r2SCAN+rVV10 gives mode I cleavage on (001) in phosphorus [No. 64] (orthorhombic black-P structure with a < c < b, separation of the cut planes 0.76 Å) a traction at a rigid opening displacement of 0.15 Å of 4.21 GPa, a traction at a rigid opening displacement of 0.3 Å of 7.66 GPa, a traction at a rigid opening displacement of 0.45 Å of 10.2 GPa, a traction at a rigid opening displacement of 0.6 Å of 11.5 GPa, a traction at a rigid opening displacement of 0.75 Å of 11.9 GPa and a traction at a rigid opening displacement of 0.8 Å of 11.9 GPa.
r2SCAN meta-GGA predicts that cleavage along a (0001) plane doped with Ag at Ru sites in ruthenium [No. 194] (1 Ag per 4 primitive in-plane unit cells (planar density 3.95 × 10¹⁴ cm⁻²), electrically neutral cell, fracture plane between layers initially 2.13 Å apart) has a traction at a rigid opening displacement of 2.2 Å of 6.32 GPa.